Simulation summary

When monoclinic Li3Pm2TbSe6 (space group C2/m) is calculated with DFT-r2SCAN, the valence-band separation Ev1 − Ev2 is 0.12 eV.

When hexagonal AgBiO2 (space group P63/mmc) is calculated with DFT-r2SCAN, the valence-band separation Ev1 − Ev2 is 0.30 eV.

We ran DFT-r2SCAN on orthorhombic KSr4(BO3)3 (space group Ama2) and found that its valence-band separation Ev1 − Ev2 is 0.00 eV.

We ran r2SCAN+rVV10 on triclinic C15H11FO (space group P-1) and found that its valence-band separation Ev1 − Ev2 is 0.13 eV.

We ran DFT-r2SCAN on tetragonal strontium stannate (space group P4/mbm) and found that its valence-band separation Ev1 − Ev2 is 0.00 eV.

We ran r2SCAN+rVV10 on triclinic C10H5Cl2NO2 (space group P-1) and found that its valence-band separation Ev1 − Ev2 is 0.02 eV.

We ran DFT-r2SCAN on monoclinic ZnBeSe2 (space group Cm) and found that its valence-band separation Ev1 − Ev2 is 0.01 eV.

When monoclinic CuAuSeS3 (space group P21/m) is calculated with DFT-r2SCAN, the valence-band separation Ev1 − Ev2 is 0.07 eV.

When orthorhombic K2AuH (space group Cmcm) is calculated with r2SCAN+rVV10, the valence-band separation Ev1 − Ev2 is 1.49 eV.

We ran r2SCAN+rVV10 on C12H12N2O2S2Zn (space group Fdd2) and found that its valence-band separation Ev1 − Ev2 is 0.00 eV.

We ran DFT-r2SCAN on Hf2Pd2InSb (space group I-42d) and found that its valence-band separation Ev1 − Ev2 is 0.00 eV.

We ran r2SCAN+rVV10 on triclinic C4H14N3O12S2Tb (space group P-1) and found that its valence-band separation Ev1 − Ev2 is 0.00 eV.

We ran DFT-r2SCAN on BaGeV2O8 (space group P-3) and found that its valence-band separation Ev1 − Ev2 is 0.00 eV.

We ran r2SCAN+rVV10 on monoclinic K3Pr2HoTe6 (space group C2/m) and found that its valence-band separation Ev1 − Ev2 is 0.00 eV.

When KSc5Se8 (space group C2/m) is calculated with r2SCAN+rVV10, the valence-band separation Ev1 − Ev2 is 0.00 eV.

We ran DFT-r2SCAN on AgAsS2 (space group C2/c) and found that its valence-band separation Ev1 − Ev2 is 0.08 eV.